{"formula": "ordered Ge0.2Si0.8C", "sg": "I-4m2, tetragonal", "case": "-1.2% [110] uniaxial strain", "xc": "PBEsol", "volume per atom [Å³ per atom]": 10.6}
{"formula": "CrPrCaO4", "sg": "Cmc2_1, orthorhombic", "xc": "PBE+U", "volume per atom [Å³ per atom]": 13.1}